Simulation summary

RbNdSe2 (space group R-3m) was studied in r2SCAN+rVV10, where its square root of the per-axis mean-square displacement (MSD) of Rb at 298 K equals 0.130 angstrom, its square root of the per-axis mean-square displacement (MSD) of Nd at 298 K equals 0.096 angstrom and its square root of the per-axis mean-square displacement (MSD) of Se at 298 K equals 0.100 angstrom. Within r2SCAN + spin-orbit coupling, electrons in monoclinic BaSr5Te6 (space group C2/m, monoclinic) is found to have a thermoelectric power at 300 K and a carrier density of 1e+18 cm⁻³ of -484 uV/K, a thermoelectric power at 300 K and a carrier density of 1e+19 cm⁻³ of -289 uV/K, a thermoelectric power at 300 K and a carrier density of 1e+20 cm⁻³ of -116 uV/K and a thermoelectric power at 300 K and a carrier density of 1e+21 cm⁻³ of -25 uV/K. rhombohedral InSnTe (space group R-3m, rhombohedral) (T/K = 300) was studied in r2SCAN+rVV10, where its phonon thermal conductivity in the a direction inside one 100 nm grain equals 3.2 W/m·K, its κ_L ∥ b (within one 100 nm grain) equals 3.2 W/m·K and its grain-interior phonon thermal conductivity parallel to c at 100 nm grain size equals 0.53 W/m·K. Within r²SCAN, hexagonal ZnO (space group P63mc, hexagonal) is found to have an ε_s of 9.2. Measurements on ZnO (hexagonal, P63mc) find a static permittivity of 7.9 (300 K). tetragonal CrSnGeO6 (space group P42nm, tetragonal) was studied in r2SCAN+U and HSE06 (remark: signs depend on the cell's orientation), where its piezo constant e15 equals -1.40 C/m2, its piezo constant e31 equals 0.02 C/m2 and its piezo constant e33 equals 0.14 C/m2. Within r2SCAN+rVV10, Sr3TeSe2 (space group P-3m1) (at 300 K) is found to have an ω at 50% κ_ph accumulation (100 nm grains) of 77 1/cm and an ω at 90% κ_ph accumulation (100 nm grains) of 122 1/cm. DyCuW2O8 (space group P-1) was studied in r2SCAN + spin-orbit coupling (remark: The undoped crystal's own electrons and holes change the coefficient by 10 μV/K or more up to 10¹⁸ per cm³ at 900 K, and the second set's often at heavier doping and lower temperature too. Those values hang on the gap, and on giving electrons and holes the same relaxation time. r2SCAN usually makes a gap too narrow. In the DFT code and without spin-orbit coupling, HSE06 gives these bands a gap of 2.37 eV), where its thermoelectric power of the undoped crystal at 600 K with density-of-states scattering equals -776 uV/K and its thermoelectric power of the undoped crystal at 900 K with density-of-states scattering equals -565 uV/K. Holes in BaZrWO6 (space group P-31c) was studied in HSE06 + spin-orbit coupling, where its thermoelectric power at 600 K and a carrier density of 1e+18 cm⁻³ equals 653 uV/K, its thermoelectric power at 600 K and a carrier density of 1e+19 cm⁻³ equals 456 uV/K, its thermoelectric power at 600 K and a carrier density of 1e+20 cm⁻³ equals 268 uV/K and its thermoelectric power at 600 K and a carrier density of 1e+21 cm⁻³ equals 125 uV/K.